formula	space group	theory	lowest Γ-point phonon frequency excluding acoustic modes (imaginary reported as negative) [1/cm]
LaAg2Al2	I4/mmm	MACE-MPA-0 (machine-learned potential)	64.91